1. B2NP (#160): PBEsol lattice constant a 2.893 angstrom, c-axis length 14.41 angstrom, D_calc 3.175 g/cm³, mean nearest-neighbour distance 1.684 angstrom, minimum interatomic distance 1.575 angstrom
2. ordered TaAs0.75P0.25 (#5): r2SCAN lattice constant a 4.827 angstrom, b-axis length 11.63 angstrom, c-axis length 4.827 angstrom
3. NiLaBN (#129), S atom occupying a N lattice site, doped with 12.5% sulfur: PBEsol lattice constant a 3.756 angstrom, c-axis length 7.377 angstrom, ⟨d_NN⟩ at the dopant site 1.901 angstrom, relative change in volume per atom 2.902 %
4. HfTa2Ge6 (C222): PBEsol lattice constant a 4.982 angstrom, b-axis length 8.596 angstrom, c-axis length 6.826 angstrom
5. ordered Ga0.5Al0.5P0.5Sb0.5 (#24): PBE lattice constant a 5.856 angstrom, b-axis length 5.856 angstrom, c-axis length 11.74 angstrom
6. ordered In0.25Sc0.75N (#25): PBE lattice constant a 3.749 angstrom, b-axis length 4.583 angstrom, c-axis length 6.509 angstrom, D_calc 4.540 g/cm³, mean nearest-neighbour distance 2.151 angstrom, mean nearest-neighbour (NN) distance of indium for a coordination number of 5 2.245 angstrom
7. α-elemental tin (#227): r2SCAN lattice constant a 6.566 angstrom [measured: a = 6.48 Å (α, gray (diamond structure), 298 K)]
8. Zn2CdSe3 (#186), Mg atom occupying a Zn lattice site (site 1 of 2), sublattice concentration 1/12: PBEsol lattice constant a 4.085 angstrom, c-axis length 20.27 angstrom, average bond length at the dopant site (4 nearest neighbors) 2.571 angstrom, relative change in volume per atom 0.914 %
9. AlKGeO4 (#159), Si atom occupying an Al lattice site, doped with 16.7% silicon: PBEsol lattice constant a 5.263 angstrom, c-axis length 8.976 angstrom, average bond length at the dopant site (4 nearest neighbors) 1.639 angstrom, relative change in volume per atom -0.002 %
10. NaCuO (I4/mmm), Ni substituting for Cu, 1 in 12: PBEsol lattice constant a 8.732 angstrom, c-axis length 4.701 angstrom, average bond length at the dopant site (2 nearest neighbors) 1.779 angstrom, relative change in volume per atom -0.199 %
11. Cu3Pd (#166), Zn atom occupying a Pd lattice site, -1% equibiaxial strain parallel to (111), Zn doping level 25%: PBEsol lattice constant a 5.117 angstrom, c-axis length 6.344 angstrom, average bond length at the dopant site (12 nearest neighbors) 2.552 angstrom, relative change in volume per atom -0.607 %
12. Ta4NbN5 (P-6m2), C substituting for N (site 2 of 3), 5% C: r2SCAN lattice constant a 2.945 angstrom, c-axis length 14.40 angstrom, average bond length at the dopant site (6 nearest neighbors) 2.222 angstrom, relative change in volume per atom 0.275 %